Computed values

A neutral Mn vacancy in Sr2MnO4 (I4/mmm) (28-atom cell) was studied in GGA-PBEsol, where its mean outward relaxation of the nearest neighbours around the defect equals 0.185 Å and its maximum host-atom displacement equals 0.286 Å.
A neutral oxygen-site vacancy (site 2 of 4) in CdZnW2O8 (P2, no. 3) (24-atom host supercell) was studied in GGA-PBEsol, where its mean outward relaxation of the nearest neighbours around the defect equals -0.195 Å and its maximum host-atom displacement equals 0.769 Å.
Within GGA-PBE, a neutral zirconium-site vacancy in Hf3ZrN4 (Cmmm, no. 65) (32-atom host supercell) is found to have a mean outward relaxation of the nearest neighbours around the defect of 0.047 Å and a maximum host-atom displacement of 0.082 Å.
Within PBE+D3(BJ), a neutral sulfur-site vacancy (next to 2 Nb and 1 Sn) in NbSnS4 (P2/m, no. 10) (24-atom host supercell) is found to have a mean outward relaxation of the nearest neighbours around the defect of 0.383 Å and a maximum host-atom displacement of 0.493 Å.
A neutral zirconium-site vacancy (8-fold site) in Zr5Bi3As (P63/mcm, no. 193) (36-atom host supercell) was studied in GGA-PBE, where its mean outward relaxation of the nearest neighbours around the defect equals -0.088 Å and its maximum host-atom displacement equals 0.133 Å.
A neutral tellurium-on-selenium antisite in Zn2SeTe (P-4m2, no. 115) (32-atom host supercell) was studied in GGA-PBEsol, where its mean outward relaxation of the nearest neighbours around the defect equals 0.136 Å and its maximum host-atom displacement equals 0.136 Å.
Within GGA-PBEsol, a neutral vanadium-on-tantalum antisite (14-fold site) in Ta3V (P2/m, no. 10) (32-atom supercell under -0.8% (001) biaxial strain ({211} of the parent cubic lattice)) is found to have a mean outward relaxation of the nearest neighbours around the defect of -0.032 Å and a maximum host-atom displacement of 0.064 Å.
Within GGA-PBEsol, a neutral N vacancy (site 1 of 8) in GeSi2N4 (Pm) (28-atom cell) is found to have a mean outward relaxation of the nearest neighbours around the defect of -0.080 Å and a maximum host-atom displacement of 0.426 Å.
A neutral sulfur-on-selenium antisite in Pb2Sn2S3Se (P1, no. 1) (32-atom host supercell) was studied in GGA-PBEsol, where its mean outward relaxation of the nearest neighbours around the defect equals -0.058 Å and its maximum host-atom displacement equals 0.070 Å.
Within GGA-PBE, a neutral cobalt-site vacancy in Co2HfSi2 (I4/mmm, no. 139) (-1.5% biaxial strain in the (001) plane of the ordered structure, 25-atom supercell) is found to have a mean outward relaxation of the nearest neighbours around the defect of -0.249 Å and a maximum host-atom displacement of 0.250 Å.
A neutral lithium-on-cobalt antisite in LiSr2CoN2 (P42/mnm, no. 136) (24-atom host supercell) was studied in GGA-PBE, where its mean outward relaxation of the nearest neighbours around the defect equals 0.075 Å and its maximum host-atom displacement equals 0.099 Å.
Within GGA-PBE, a neutral aluminum-on-copper antisite in khatyrkite (Al2Cu) (24-atom host supercell) is found to have a mean outward relaxation of the nearest neighbours around the defect of 0.065 Å and a maximum host-atom displacement of 0.092 Å.